- Ba2MgH6 in P-3m1, electrons: r2SCAN + SOC highest power factor over relaxation time (with a coefficient of at least 100 microvolt per K, 300 K) 11 ×10¹⁰ W/(m K² s)
- O3-NaRhO$_2$, holes: r2SCAN + SOC (remark: The undoped crystal's own electrons and holes change the coefficient by 10 μV/K or more up to 10¹⁸ per cm³ at 900 K, and the second set's often at heavier doping and lower temperature too. Those values hang on the gap, and on giving electrons and holes the same relaxation time. r2SCAN usually makes a gap too narrow. HSE06 gives these bands a gap of 3.22 eV; The holes are so heavy that they may hop rather than move in bands, which the calculation assumes) highest power factor over relaxation time (300 K) 21 ×10¹⁰ W/(m K² s), highest power factor over relaxation time (600 K) 32 ×10¹⁰ W/(m K² s), highest power factor over relaxation time (900 K) 36 ×10¹⁰ W/(m K² s)
- Al4As2O9 in Pbam, holes: r2SCAN + SOC highest power factor over relaxation time (300 K) 16 ×10¹⁰ W/(m K² s), highest power factor over relaxation time (600 K) 29 ×10¹⁰ W/(m K² s), highest power factor over relaxation time (900 K) 32 ×10¹⁰ W/(m K² s)
- Al1 Ga1 P2 S8 in P222, electrons: r2SCAN + SOC highest power factor over relaxation time (300 K) 13 ×10¹⁰ W/(m K² s), highest power factor over relaxation time (600 K) 18 ×10¹⁰ W/(m K² s), highest power factor over relaxation time (900 K) 22 ×10¹⁰ W/(m K² s)